DFT results

Compound  Symmetry  System  Functional  Remark  Result
Mg-Zr-Rh compound MgZr₂Rh  P4mm, No. 99  -  r²SCAN  -  lattice constant a 3.249 Å; lattice parameter c 7.444 Å; crystal density 6.544 g/cm3; mean nearest-neighbor separation 2.851 Å; minimum nearest-neighbour distance 2.751 Å
Ba₂La₂CoTe₂O₁₂  R3̄, No. 148  neutral fluorine at an interstitial site (Fᵢ), simulation box of 38 atoms  HISS  -  calculated electronic gap between occupied and empty levels 1.669 eV; net spin magnetization integrated over the cell 7 μB; max. atomic spin moment m_s 3.204 μB
Y-Zn-Al compound Y₃Zn₉Al₂  C2/m, No. 12  neutral yttrium-site vacancy (VY) (17-fold site), simulation box of 28 atoms  r²SCAN  -  average outward displacement of the defect's nearest neighbors -0.025 Å; largest host-atom relaxation distance 0.095 Å
fergusonite cerium niobate  -  -  PBEsol+SOC  -  electronic DOS in a window of about ±0.4 eV centered on the Fermi energy 1.288 states/eV per atom; max. atomic spin moment m_s 0.718 μB; maximum absolute m_orb over all atomic sites 0.812 μB
Zr₁₂C₆As₂PSe₃  P6̄2m, No. 189  -  r²SCAN  -  electronic DOS in a window of about ±0.4 eV centered on the Fermi energy 0.357 states/eV per atom; alloy formation enthalpy from the P6̄m2 parent compounds Zr₄C₂PSe and Zr₄C₂AsSe 2.094 meV/atom
Ru-Ir-Cu-Al compound Ru₃IrCu₂Al₆  P4/mmm, No. 123  -  r²SCAN  -  lattice constant a 3.004 Å; lattice parameter c 17.55 Å
Y-Nb-Ru compound Y₃NbRu₄  P4/mmm, No. 123  neutral ruthenium-on-niobium antisite defect (RuNb), pure-element reservoirs, 32-atom supercell  BEEF-vdW  doubtful: it includes the strain energy of another functional's geometry  E_f 2.21 eV
Sc3Ag3TeSe5  P31m  -  SCAN+rVV10  -  heat of formation -1.17 eV atom⁻¹
W₂MoSe₄Te₂  Cm, No. 8  -  DFT-LDA  doubtful: it includes the strain energy of another functional's geometry  heat of formation -0.42 eV atom⁻¹
(100) ZrTiAs₂Te₂ surface  Imm2, No. 44  3.6 Å thick film  HISS  -  valence band maximum below the vacuum level 4.90 eV
Sr₂BiF₂ (strontium bismuth fluoride)  -  (101) thin film, around 8 Å in thickness, indices relative to the ordered structure's axes, outermost F exchanged for H  r²SCAN  doubtful  electron work function 2.19 eV
Ti-Ta-Sn compound TiTaSn₄  I4/mcm, No. 140  -  HSEsol  -  electronic DOS in a window of about ±0.4 eV centered on the Fermi energy 0.441 states/eV per atom